Computed values

TiSiO4 (F-43m), under 5 GPa / PET-OMat-S (machine-learned potential) (remark: without LO-TO splitting) / highest optical phonon frequency at Γ: 1126 cm^-1
LaH3 (Fm-3m), +0.5% uniaxial strain along [110] / DFT (PBE) (remark: doubtful) / minimum optical phonon frequency ω_min at the Γ point (imaginary modes negative): 252.7 cm^-1
Gd2SSe2 (P-6m2) / MACE-MPA-0 (machine-learned potential) / elastic stiffness coefficient c44: 15.59 GPa
Tl2RbBiI6 (Fm-3m) / DFT (PBEsol) / computed band gap: 2.46 eV
alpha-Fe2O3, (0001) biaxial strain, ε = +4.5% / r2SCAN meta-GGA / out-of-plane strain ε⊥ for the (0001) orientation: -4.086 %
In2S (Pn-3m) / DFT (PBE) (remark: doubtful: it includes the strain energy of another functional's geometry) / formation enthalpy: 0.35 eV per atom
ordered Mg0.5Zn0.5Te (P-4m2), (110) biaxial strain, ε = +2.4% / HSE06@PBE / computed Eg^dir: 2.080 eV
ordered In0.5Ga0.25Al0.25N (Pc), (001) biaxial strain, ε = +1.6% / HSE06@PBE / computed band gap: 1.80 eV
LaHg2 (P6/mmm), -2% biaxial strain in the (0001) plane / DFT (PBE) / out-of-plane strain ε⊥ for the (0001) orientation: 2.569 %
MoReSe4 (P-6m2) / r2SCAN meta-GGA / spin polarization near EF: 90.19 %
Sr2BiTaO6 (Pmm2) / DFT (PBEsol) / formation enthalpy: -2.50 eV per atom
MgSiO3 ilmenite, -1% [0001] uniaxial strain / HSE06@PBE / computed Eg^dir: 8.097 eV; vs experimental value: unstrained MgSiO3 (enstatite, Pbca): band gap 8.8 eV (300 K, normal-incidence specular reflectance)